When Mn3Ge2Sb in P63/mmc, #194 is calculated with r2SCAN, the mass per unit volume is 6.62 g cm⁻³, the atomization energy per atom is 3.46 eV atom⁻¹ and the D(E_F) is 0.333 per eV per atom. We ran PBE on KNi2As4 in I4/mmm, #139 and found that its mass per unit volume is 5.04 g cm⁻³, its decomposition energy (negative if stable) is 87 meV/atom, its atomization energy per atom is 3.42 eV atom⁻¹ and its D(E_F) is 0.52 per eV per atom. We ran r2SCAN+U on Na2NiFeO4 in P2/m, #10 and found that its mass per unit volume is 4.53 g cm⁻³, its decomposition energy (negative if stable) is 21 meV/atom and its D(E_F) is 0.28 per eV per atom. When LaMnAl in Amm2, #38 is calculated with r2SCAN, the mass per unit volume is 5.05 g cm⁻³, the decomposition energy (negative if stable) is 86 meV/atom, the atomization energy per atom is 3.81 eV atom⁻¹ and the D(E_F) is 0.46 per eV per atom. We ran r2SCAN on GdO(OH) in Pnma, #62 and found that its mass per unit volume is 7.76 g cm⁻³, its decomposition energy (negative if stable) is 102 meV/atom and its atomization energy per atom is 5.69 eV atom⁻¹. When CsPbSb in Imm2 is calculated with PBEsol, the mass per unit volume is 6.55 g cm⁻³. We ran r2SCAN+D4 on WMo2Se6 in P-62m, #189 and found that its mass per unit volume is 6.91 g cm⁻³ and its decomposition energy (negative if stable) is 24 meV/atom. When NaCoRuCl6 in P312 is calculated with r2SCAN+U+rVV10, the mass per unit volume is 3.32 g cm⁻³ and the decomposition energy (negative if stable) is 19 meV/atom. We ran r2SCAN+U+rVV10 on Rb3Mo2NBr6 in I4/mmm and found that its mass per unit volume is 4.07 g cm⁻³, its decomposition energy (negative if stable) is 167 meV/atom and its D(E_F) is 0.06 per eV per atom. When CsPaCl6 in P-31c, #163 is calculated with r2SCAN+rVV10, the mass per unit volume is 3.48 g cm⁻³, the decomposition energy (negative if stable) is 41 meV/atom and the atomization energy per atom is 4.22 eV atom⁻¹. When Li2BeO2 in I-42d, #122 is calculated with r2SCAN, the mass per unit volume is 2.36 g cm⁻³ and the atomization energy per atom is 4.92 eV atom⁻¹. We ran r2SCAN on TiAl3-type VPd3 and found that its mass per unit volume is 10.60 g cm⁻³, its decomposition energy (negative if stable) is -17 meV/atom, its atomization energy per atom is 4.52 eV atom⁻¹ and its D(E_F) is 0.72 per eV per atom. When MgAu6Sb in P4/mmm, #123 is calculated with r2SCAN, the mass per unit volume is 15.02 g cm⁻³, the decomposition energy (negative if stable) is 58 meV/atom, the atomization energy per atom is 3.26 eV atom⁻¹ and the D(E_F) is 0.26 per eV per atom. We ran r2SCAN on BaB2C4 in Amm2, #38 and found that its mass per unit volume is 3.66 g cm⁻³, its decomposition energy (negative if stable) is -30 meV/atom, its atomization energy per atom is 6.70 eV atom⁻¹ and its D(E_F) is 0.01 per eV per atom. We ran r2SCAN on MnPtO4 in Fdd2, #43 and found that its mass per unit volume is 8.73 g cm⁻³ and its atomization energy per atom is 4.68 eV atom⁻¹. We ran r2SCAN+U on Mg3V2O5 in C2/m and found that its mass per unit volume is 4.41 g cm⁻³ and its decomposition energy (negative if stable) is 2 meV/atom.